r2SCAN meta-GGA gives a Ga atom (neighbours O at 1.86, 1.86, 1.87, 2.16 and 2.18 Å; nearest metal In at 3.02 Å) in amorphous InGaZnO4 (cooled at 270 K/ps) (defect-free, quenched sample 5) (remark: not checked against measurements; a learned potential made the glass) an initial-state Ga 1s binding-energy shift (relative to its element's mean in the defect-free film) of 0.31 eV.